DFT results

compound & space group & case & theory & remark & net magnetization [μB per atom] \\
\hline
VMn2GaO6 & R3, no. 146 & - & hybrid DFT (HSE06) & - & 1.00 \\
Hf2FeIn & P4/mmm, no. 123 & - & DFT (LDA) & doubtful: it relaxed to a cell whose proportions differ from the given one's by over 8% & 0.00 \\
CoNi4Al5 & P3m1, no. 156 & ε_biax = -3.6% in the (0001) plane, all other strains zero & DFT (LDA) & - & 0.08 \\
Ni5Co2Sn & I4/mmm, no. 139 & - & DFT (LDA) & - & 0.58 \\
MnBiAsO5 & P-1 & - & hybrid DFT (HSE06) & - & 0.00 \\
FeCo2Ir2ZnGa2 & P4mm, no. 99 & - & rVV10 & - & 0.58 \\
Co3AuNi4 & Cm & - & hybrid DFT (HSE06) & - & 1.17 \\
cubic perovskite BaVO3 & - & under uniaxial strain of +3% in the [111] direction & WC & doubtful & 0.00 \\
U4Te3O4 & I4/mmm, no. 139 & under uniaxial strain of +1.5% in the [001] direction & DFT (r2SCAN) & - & 0.91 \\
Mn2Pt3Au3 & Pmmm, no. 47 & - & SOGGA11 & - & 1.15 \\
K2NiF4-type Sr2FeO4 & - & uudd state & OFR2 & - & 0.00 \\
NiPtAl2 & P4/mmm, no. 123 & in the RhPtAl2 lattice & DFT (r2SCAN) & - & 0.00 \\
MnGa4 & Im-3m, no. 229 & +1% equibiaxial strain in (110) & MVS & not the ground state & 0.17 \\
Fe6Al2GaB6 & C2/m, no. 12 & - & SOGGA & - & 0.49 \\
SrRh2O6 & P-31m, no. 162 & - & PBEsol+SOC & - & 0.22 \\
Ru2Ir9Co & P4/mmm, no. 123 & +0.5% equibiaxial strain in (100) & DFT (r2SCAN) & doubtful & 0.17 \\